{"compound": "CrN₂Zr", "space_group": "P4/mmm", "system": "lattice parameters set to ZrTiN₂ values", "method": "GGA-PBEsol", "net magnetic moment [μB/atom]": 0.72}